First-principles data

Calculations on TaNb2W3Al2 (C2) with PET-OMAD-S (machine-learned potential) yield a formation energy per atom of -0.10 eV atom⁻¹.